First-principles data

Compound & Symmetry & System & Functional & Remark & Result \\
\hline
dissociative attachment process e + CuCl(OH) → Cl + Cu(OH)⁻ in the gas phase & - & - & r2SCAN-D4//ωB97X-D3(BJ) & not checked against measurements; the double hybrid and the other functionals disagree & thermochemical threshold energy at 0 K 2.48 eV \\
W2N & I41/amd & randomly placed Si atoms on W sites, 6.2 per 100 lattice sites, or 9% of the W sites, atoms at rest, averaged over directions & PBEsol + Kubo-Greenwood & not checked against measurements; many defects may have changed form on relaxing & residual resistivity 113 μΩ cm; residual resistivity per defect concentration 18 μΩ cm per % of sites \\
reactant-side complex on the gas-phase abstraction pathway from AlH(CH3)2 + H to AlH(CH2)(CH3) + H2 & - & doublet & ωB97X-D3(BJ) & - & entropy at 298 K and 1 bar relative to the separated reactants -108.7 J/(mol K); Al-H distance (additional bond between the two reactants) 1.71 Å; Al-H Mayer bond order (additional bond between the two reactants) 0.62; H-H distance (additional bond between the two reactants) 1.32 Å; H-H Mayer bond order (additional bond between the two reactants) 0.21; total Hirshfeld charge on the first reactant's atoms 0.04 e \\
bare NiAl(110) & - & surface Al atom (bonded to 6 Ni and 4 Al, and to Br of the adsorbate; 0.1 Å above the adsorbate-free surface's top heavy atom; one of 2 alike) beside reacted SiBr4 (split into Br3Si (on Al and Ni) and Br (on Al and Ni)), coverage 1.08 per nm² & PBEsol ΔSCF on r2SCAN+rVV10 geometries & its lab check passed, but had no case like this; its calibration, in a metal, may not carry over; other products may be lower & core-level Al 2p3/2 binding energy (from the Fermi level, calibrated to one measured line) 72.79 eV \\
wurtzite ZnO doped with 4.17% Sr on the cation sites & - & stress-free, one quasi-random Zn46Sr2O48 cell & LDA & not checked against measurements & static permittivity perpendicular to c (at fixed strain) 9.32; static permittivity along c (at fixed strain) 10.15 \\
Pt & Fm-3m & freestanding [110]-oriented nanowire, 1.26 nm in diameter,, 23 atoms per repeat & PBEsol & - & share of the bulk's bonds lost in the ideal cut (bonds of up to 3.32 Å) 20 %; share of undercoordinated atoms in the ideal cut 61 % \\
wurtzite GaN & P63mc & V_Ga defect, charge -1, spin 1, about Cs symmetry, nucleus: N with 3 Ga at 1.92 to 1.93 Å, with the most spin, mean of 2 alike & HSE06 & - & principal ¹⁴N hyperfine value (smallest in size) -0.34 MHz; principal ¹⁴N hyperfine value (middle in size) -0.48 MHz; principal ¹⁴N hyperfine value (largest in size) 56.9 MHz; core-polarization part of the isotropic ¹⁴N hyperfine coupling -19.5 MHz \\
loss of H⁺ from gas-phase Ge(O)H2⁺ leaving neutral Ge(O)H & - & - & ωB97M-V//ωB97X-D3(BJ) & not checked against measurements; the ion is at best metastable & dissociation energy at 0 K 6.59 eV \\
amorphous SiOCN with 11% H (modelled as Si40O40N18C10H14) & - & reaction Si-N + H2O → Si-OH + H-N of one molecule with one Si-N bond, at one 1.73 Å bond picked for a low transition state, with the attacked Si bonded to 2 O, 1 N and 1 C, and the leaving N to 3 Si at angles of 107° and 135° to the bond & PBE0-D3(BJ) on r2SCAN+rVV10 geometries & not checked against measurements; the glass is a bond-switching model & energy of the molecule beside the bond before it reacts (relative to the free gas and the empty glass) -0.45 eV \\
gas-phase reaction [Lu(NEt2)3]2 → 2 Lu(NEt2)3 & - & - & r2SCAN-D4//PBE0-D3(BJ) & not checked against measurements & dissociation enthalpy at 298 K 228.3 kJ/mol \\
amorphous In-Ga-Zn-O (In:Ga:Zn = 3:1:2) & - & O atom (bonded to 2 In and 1 Ga; 3.57 Å from the defect) at interstitial H (charge -1; as a hydroxyl; nearest metals Ga at 2.5 Å, In at 2.8 Å, Zn at 2.8 Å, Zn at 3.2 Å and Ga at 3.3 Å) & r²SCAN & such values missed their lab check; a learned potential made the glass; it may ionize in a larger cell; metals trap two of the electrons, and in HSE06 such forms are almost never as stable as charge +1 & quadrupole coupling C_Q of ¹⁷O 3.99 MHz; field-gradient asymmetry η 0.78 \\
cleavage of bromine from surface-bound MoOBr, with MoO and Br both staying adsorbed, on Mo3Si(110) terminated by silicon & - & - & r2SCAN+rVV10//rev-vdW-DF2 & the same calculation in rev-vdW-DF2 missed its lab check & activation barrier from the adsorbed reactant 0.78 eV \\
gas-phase dissociation InMe3(PH3) → InMe3 + PH3 & - & - & B2GP-PLYP-D3(BJ)//ωB97X-D3(BJ) & not checked against measurements & bond dissociation energy at 0 K 0.36 eV \\
Si(100)-(2×1), with one H on each dimer atom & - & etch step (*Si)2(*SiH)SiH + H(g) → (*Si)2SiH2 + *SiH (H• breaking the Si-Si dimer bond; doped with As; As in place of a subsurface Si, two bonds from the site), 1.18 nm² cell & r2SCAN+rVV10 & - & length of the new Si-H bond in the product 1.50 Å \\
methylated a-SiO2 representing SiOCH, with surface densities of 2.8 nm⁻² for Si-CH3 and 1.4 nm⁻² for OH & - & reaction CHO2* + H2 → HCOOH + H* at a full inhibitor layer of HCOOH (bound by HCOOH + OH* → CHO2* + H2O; 1.4 per nm²), 1.45 nm² cell & r2SCAN+rVV10 & this method missed its lab check on layers' densities and losses; one patch of a glass that a learned potential made; the slab may have a lower form & activation barrier (from the adsorbed state) 1.82 eV; transition-state energy (relative to the separated reactants) 1.74 eV; reaction energy (from the separated reactants to the adsorbed products) 0.72 eV; reaction energy (from the separated reactants to the separated products) 1.05 eV; desorption energy of the gaseous product 0.33 eV \\
an adlayer of SiF on Ir(111) & - & 1.03 nm² cell & r2SCAN+rVV10//rev-vdW-DF2 & the surface itself rearranges & mean formation energy per adsorbate (11.6 per nm², against HF(g), SiH4(g) and H2(g)) -2.82 eV \\